rutile SnO₂ (P4₂/mnm), Zn_Sn–Nb_Sn, charge +1, spin 1, about C1 symmetry, nucleus: Sn with 6 O at 2.01 to 2.17 Å, 2.17 Å from the atom with the most spin, mean of 2 alike; r2SCAN on HSE06 geometries (remark: the isotropic part lacks core polarization); isotropic ¹¹⁹Sn hyperfine coupling a 77.8 MHz; axial ¹¹⁹Sn hyperfine coupling b (A∥ = a + 2b) 2.92 MHz